Simulation summary

formula	space group	method	E_f [eV per atom]
TlRb2NaI6	R-3	PBEsol	-1.11